Formula & Symmetry & System & Theory & Lowest optical phonon at the zone centre (negative if imaginary) [cm⁻¹] \\
\hline
L12 Pt3Ag & Pm-3m & +2.4% biaxial strain in the (001) plane, other dimensions held & DFT-r2SCAN & 100.5 \\